DFT results

When BaO₅PbS [Cm] is calculated with PBE (remark: doubtful), the mean distance from Ba to its 3 nearest neighbours is 2.681 Å.